Calculated properties

r²SCAN+rVV10 predicts that the tetragonal Ta₂Si(112)/fluorite-type NiSi₂(111) interface has a separation work of 3.50 J/m², a minimum interfacial distance of 2.37 Å and a contact potential difference Φ(Ta₂Si) − Φ(NiSi₂) of -0.838 eV.
r²SCAN+rVV10 gives the monoclinic Nb₂O₅(100)/tetragonal CuInSe₂(101) interface a separation work of 0.357 J/m², a minimum interfacial distance of 2.21 Å and an interfacial dipole energy of 0.00762 eV.
r²SCAN+rVV10 gives the orthorhombic LaYO₃(100)/cubic ZnGa₂O₄(110) interface a separation work of 2.45 J/m², a minimum interfacial distance of 1.86 Å and an interfacial dipole energy of -2.07 eV.
r²SCAN+rVV10 gives the cubic CuBr(110)/fluorite CaF₂(110) interface a separation work of 0.280 J/m², a minimum interfacial distance of 2.08 Å and an interfacial dipole energy of 1.60 eV.
r²SCAN+rVV10 gives Fm-3m NbN(100) on I41/amd HfSiO4(110) (remark: this method failed a lab check: work of separation) a separation work of 1.27 J/m².
r²SCAN+rVV10 predicts that the CsCl-type TbZn(100)/bcc W(100) interface has a separation work of 4.33 J/m², a minimum interfacial distance of 2.55 Å and a contact potential difference Φ(TbZn) − Φ(W) of -0.166 eV.
r²SCAN+rVV10 predicts that R-3 TiNb3O6(11-20) on P-3m1 La2O3(0001) has a separation work of 1.23 J/m², a minimum interfacial distance of 1.81 Å and an interfacial dipole energy of 1.63 eV.
r²SCAN+rVV10 gives the orthorhombic YSi(111)/cubic SrZrO₃(110) interface, lattice match 3 (remark: this method failed a lab check: work of separation) a separation work of 1.65 J/m².
r²SCAN+rVV10 gives the c-BN(100)/cubic Ge(100) interface a separation work of 1.68 J/m², a minimum interfacial distance of 1.90 Å and an interfacial dipole energy of 1.97 eV.
r²SCAN+rVV10 gives the rock-salt LiI(100)/hexagonal InGaO₃(112̄0) interface a separation work of 1.12 J/m², a minimum interfacial distance of 1.90 Å and an interfacial dipole energy of 0.257 eV.
r²SCAN+rVV10 predicts that Im-3m Cr(111) on P-3m1 Tm2O2S(0001) (remark: this method failed a lab check: work of separation) has a separation work of 1.48 J/m².
r²SCAN+rVV10 gives the hexagonal Re(0001)/rhombohedral Bi₂Te₃(0001) interface (remark: this method failed a lab check: work of separation) a separation work of 2.04 J/m².
r²SCAN+rVV10 gives the tetragonal K₂MgH₄(001)/cubic BaSnO₃(100) interface a separation work of 2.03 J/m², a minimum interfacial distance of 1.92 Å and an interfacial dipole energy of -2.56 eV.
r²SCAN+rVV10 gives P42/mnm NiF2(100) on Pbcn AlTaO4(010) a separation work of 1.09 J/m², a minimum interfacial distance of 1.82 Å and an interfacial dipole energy of 0.959 eV.
r²SCAN+rVV10 gives the bcc Li(110)/rock-salt PaAs(100) interface a separation work of 1.29 J/m², a minimum interfacial distance of 2.56 Å and a contact potential difference Φ(Li) − Φ(PaAs) of 0.00294 eV.
r²SCAN+rVV10 predicts that the rhombohedral RbErO₂(0001)/rock-salt MgO(100) interface has a separation work of 0.146 J/m², a minimum interfacial distance of 4.31 Å and an interfacial dipole energy of -0.244 eV.
r²SCAN+rVV10 gives the cubic BaMoO₃(100)/bcc W(100) interface, lattice match 2 a separation work of 3.68 J/m², a minimum interfacial distance of 2.07 Å and a contact potential difference Φ(BaMoO₃) − Φ(W) of -1.29 eV.
r²SCAN+rVV10 gives the fcc Al(110)/cubic Ta₃Al₂C(110) interface a separation work of 3.30 J/m², a minimum interfacial distance of 2.59 Å and a contact potential difference Φ(Al) − Φ(Ta₃Al₂C) of 0.201 eV.
r²SCAN+rVV10 predicts that the orthorhombic LiC(101)/monoclinic Cu₂GeS₃(010) interface, lattice match 2 has a separation work of 0.715 J/m², a minimum interfacial distance of 1.97 Å and an interfacial dipole energy of -2.26 eV.
r²SCAN+rVV10 gives the rhombohedral RbTmO₂(0001)/hexagonal WSe₂(0001) interface a separation work of 0.292 J/m², a minimum interfacial distance of 3.79 Å and an interfacial dipole energy of -2.63 eV.
r²SCAN+rVV10 gives the tetragonal Pd₄Se(001)/cubic LaS(100) interface a separation work of 2.71 J/m², a minimum interfacial distance of 2.32 Å and a contact potential difference Φ(Pd₄Se) − Φ(LaS) of 2.75 eV.
r²SCAN+rVV10 predicts that the cubic LaRu₂(110)/orthorhombic Bi₂S₃(100) interface (remark: this method failed a lab check: work of separation) has a separation work of 2.17 J/m².
r²SCAN+rVV10 gives the tetragonal Sn(110)/tetragonal BaNb₄O₆(100) interface a separation work of 1.86 J/m², a minimum interfacial distance of 2.86 Å and a contact potential difference Φ(Sn) − Φ(BaNb₄O₆) of 1.21 eV.
r²SCAN+rVV10 predicts that the cubic LaMg(100)/cubic RbCaF₃(100) interface (remark: this method failed a lab check: work of separation) has a separation work of 0.583 J/m².
r²SCAN+rVV10 predicts that the hexagonal Mg(101̄1)/tetragonal Ti₄O₅(101) interface, lattice match 3 has a separation work of 1.87 J/m², a minimum interfacial distance of 2.12 Å and a contact potential difference Φ(Mg) − Φ(Ti₄O₅) of 0.393 eV.
r²SCAN+rVV10 predicts that TiN(001) on TaC(001) (rock salt structure) has an ideal work of separation (W_sep) of 1.28 J/m², a work of adhesion (capped at twice the metal surface energy) of 1.28 J/m², a Young contact angle θY of 106 deg and an interface distance d_int of 2.45 Å.
r²SCAN+rVV10 predicts that Fm-3m TaN(100) on Fm-3m ZrN(100) has a separation work of 4.04 J/m², a minimum interfacial distance of 2.22 Å and a contact potential difference Φ(TaN) − Φ(ZrN) of 0.793 eV.
r²SCAN+rVV10 gives the orthorhombic antiperovskite Sr₃SiO(010)/triclinic HfZrO₄(001) [baddeleyite (001)] interface, lattice match 2 a separation work of 1.51 J/m², a minimum interfacial distance of 1.97 Å and an interfacial dipole energy of -1.40 eV.
r²SCAN+rVV10 predicts that the orthorhombic CoAsS(010)/cubic GaP(110) interface, lattice match 2 has a separation work of 0.834 J/m², a minimum interfacial distance of 2.19 Å and an interfacial dipole energy of 0.0711 eV.
r²SCAN+rVV10 gives the pyrochlore La₂Zr₂O₇(110)/tetragonal BaSe₃(100) interface a separation work of 0.336 J/m², a minimum interfacial distance of 2.54 Å and an interfacial dipole energy of -0.944 eV.
r²SCAN+rVV10 gives the perovskite LaLuO₃(001)/cubic ScNiSb(110) interface a separation work of 2.15 J/m², a minimum interfacial distance of 1.95 Å and an interfacial dipole energy of -1.22 eV.
r²SCAN+rVV10 gives the cubic LuMg(100)/cubic LaS(100) interface a separation work of 1.46 J/m², a minimum interfacial distance of 2.66 Å and a contact potential difference Φ(LuMg) − Φ(LaS) of 1.16 eV.